crystal & symmetry & case & theory & result & experiment \\
\hline
Pd1 Ta11 & Cmmm & - & r2SCAN & ΔHf -0.06 eV atom⁻¹ & - \\
Ba3 Ir4 Mg2 & Amm2 & - & PBEsol & mass density 9.15 g/cm³; signed distance to the hull of all other phases (positive above) 128 meV atom⁻¹; electronic density of states at the Fermi level N(EF) 0.61 per eV per atom & - \\
Co3 Ir4 & P6_3/m & - & r2SCAN & ΔHf 0.04 eV atom⁻¹ & - \\
F2 N4 Y5 & P-3m1 & - & r2SCAN+rVV10 & ΔHf -2.58 eV atom⁻¹ & - \\
Ba1 Pt2 Sn1 & Pmmn & - & r2SCAN & net magnetization 0.00 Bohr magnetons per atom & - \\
Co3 Li3 O7 Ta1 & R3 & - & HSE06 & theoretical bandgap energy 4.06 eV & - \\
Be1 O4 V2(10-2) surface & P2_1/c & - & r2SCAN+U & surface energy per unit area 1.69 J/m² & - \\
BeGeN2 & Pna21 & (120) surface & r2SCAN & IP 5.49 eV & - \\
NaLa3GeSe3 & I4132 & - & HSE06 & theoretical bandgap energy 0.39 eV & - \\
BeAl2SnN4 & Pmn21 & - & HSEsol & theoretical bandgap energy 3.96 eV & - \\
SmRh2Ge2 & I4/mmm & - & r2SCAN & ΔHf -0.97 eV atom⁻¹ & - \\
Al7 O13 Pb1 Tl3 & R3c & - & r2SCAN & bulk modulus 40 GPa & - \\
GaAl3Ge4As4O24 & Pmm2 & - & r2SCAN+rVV10 & bulk modulus 251 GPa & - \\
B8 La7 Pt20(116) surface & I4/mmm & - & r2SCAN & surface energy per unit area 1.34 J/m² & - \\
Cs2 Pd1 Sb2 & Cmcm & - & r2SCAN+rVV10 & mass density 5.31 g/cm³; signed distance to the hull of all other phases (positive above) -40 meV atom⁻¹; cohesion energy 2.93 eV atom⁻¹ & - \\
Ba2 Ir1 Na1 O6 & Fm-3m & - & r2SCAN & ΔHf -1.98 eV atom⁻¹ & - \\
Cr3 Li1 Mg1 O8 V1 & R3m & - & r2SCAN+U & ΔHf -2.52 eV atom⁻¹ & - \\
ordered AgSn0.25Ge0.75PH3I3 & P1 & - & HSE06 & ΔHf -0.26 eV atom⁻¹ & - \\
LiScTi2N4 & Ccc2 & - & HSE06 & theoretical bandgap energy 0.60 eV & - \\
Na3 Nb4 O8 & P-6m2 & - & r2SCAN & ΔHf -2.49 eV atom⁻¹ & - \\
Al1 N3 Si1 Sr1 & Cc & - & r2SCAN+rVV10 & mass density 4.21 g/cm³; signed distance to the hull of all other phases (positive above) 1 meV atom⁻¹; cohesion energy 5.68 eV atom⁻¹ & Al1 N3 Si1 Sr1 (orthorhombic, Cmc21): density = 4.145 g/cm³ (calculated from X-ray cell) \\
O5 S1 Ti1(101) surface & P4/n & - & r2SCAN+U+rVV10 & surface energy per unit area 0.75 J/m² & - \\
Al3 Sb1 Te6(11-20) surface & P-31c & - & r2SCAN & IP 5.44 eV & - \\
B3 O6 Y1 & C2 & - & r2SCAN & V/N 11.8 Å^3/atom & - \\